formula  symmetry  system  experimental value  functional  remark  result
ScMnAu₂  P4/mmm  -  -  DFT-PBEsol  not the ground state; doubtful  MCA energy (positive for easy-axis anisotropy) 0.246 meV per atom; MAE density (easy axis if positive) 2.298 MJ/m³
FeIr₂Rh  I4̄m2  -  -  DFT-PBEsol  doubtful  MCA energy (positive for easy-axis anisotropy) -1.924 meV per atom; MAE density (easy axis if positive) -23.22 MJ/m³
Fe2PtB2  P4/mbm  on the lattice of Fe2NiB2  -  DFT-PBEsol  doubtful  MCA energy (positive for easy-axis anisotropy) -0.248 meV per atom; MAE density (easy axis if positive) -4.815 MJ/m³
Pd6NiAg  P4/mmm  +1% uniaxial strain along [001], other dimensions held  -  DFT-PBEsol  doubtful: differences from other cells or methods may come from unequal k-meshes, smearings or other settings  MCA energy (positive for easy-axis anisotropy) -0.020 meV per atom; MAE density (easy axis if positive) -0.218 MJ/m³
MnFe₂MgN  P4/mmm  +1% biaxial strain parallel to (001)  -  DFT (LDA)  doubtful  MCA energy (positive for easy-axis anisotropy) -0.060 meV per atom; MAE density (easy axis if positive) -0.934 MJ/m³; local orbital moment on the most magnetic species 0.020 μB; energy difference ΔE with respect to the unstrained lattice 3.099 meV per atom; mean in-plane stress (negative in compression) 4.322 GPa
Fe₄Ir  I4/m  -  -  DFT-PBEsol  doubtful  MCA energy (positive for easy-axis anisotropy) 0.576 meV per atom; MAE density (easy axis if positive) 7.825 MJ/m³
D03-ordered triiron aluminide  -  uniaxial [111] strain of -3.6%, laterally clamped  unstrained Fe3Al (Fe3Al-type ordered, Fm-3m): magnetic anisotropy constant -0.019 MJ/m³ (80 K, K1, annealed, ordered)  DFT (LDA)  doubtful  MCA energy (positive for easy-axis anisotropy) 0.017 meV per atom; MAE density (easy axis if positive) 0.259 MJ/m³; local orbital moment on the most magnetic species 0.015 μB; energy difference ΔE with respect to the unstrained lattice 22.47 meV per atom; σ (uniaxial, tension positive) -20.21 GPa
Co₂PtPd  Pmmm  -  -  DFT (LDA)  -  MCA energy (positive for easy-axis anisotropy) 0.379 meV per atom; MAE density (easy axis if positive) 4.873 MJ/m³; local orbital moment on the most magnetic species 0.079 μB; ν (Hill average) 0.291; isotropic aggregate V_P 5.488 km/s; transverse acoustic velocity v_T in polycrystalline form 2.981 km/s
IrCo₄Ni  P3m1  -  -  DFT-PBEsol  doubtful  MCA energy (positive for easy-axis anisotropy) 0.401 meV per atom; MAE density (easy axis if positive) 5.700 MJ/m³
CuFeBi  P4/nmm  [001] axis strained uniaxially by -0.8%  -  DFT (LDA)  doubtful  MCA energy (positive for easy-axis anisotropy) -0.431 meV per atom; MAE density (easy axis if positive) -4.291 MJ/m³
Cu₂RhCo₄Ni  P4/mmm  same cell size and shape as Ir₂RhCo₄Ni  -  rVV10  doubtful  MCA energy (positive for easy-axis anisotropy) -0.088 meV per atom; MAE density (easy axis if positive) -1.131 MJ/m³
Pt₃Ni₅  P4/mmm  -  -  DFT-PBEsol  doubtful  MCA energy (positive for easy-axis anisotropy) 0.366 meV per atom; MAE density (easy axis if positive) 4.784 MJ/m³
TiVS2Se2  P-3m1  on the lattice of HfVS2Se2  -  DFT (LDA)  doubtful  MCA energy (positive for easy-axis anisotropy) -0.009 meV per atom
Sc₂FeCo₃  R3̄m  +0.8% biaxial strain parallel to (0001)  -  DFT (LDA)  doubtful  MCA energy (positive for easy-axis anisotropy) -0.074 meV per atom; MAE density (easy axis if positive) -0.935 MJ/m³; local orbital moment on the most magnetic species 0.039 μB; energy difference ΔE with respect to the unstrained lattice 1.494 meV per atom; mean in-plane stress (negative in compression) 2.309 GPa
CoPt2Ni  P4/mmm  -  -  WC  doubtful  MCA energy (positive for easy-axis anisotropy) 0.830 meV per atom; MAE density (easy axis if positive) 10.21 MJ/m³
NbFe₆Ir  P4/mmm  -  -  WC  doubtful  MCA energy (positive for easy-axis anisotropy) -0.285 meV per atom; MAE density (easy axis if positive) -3.726 MJ/m³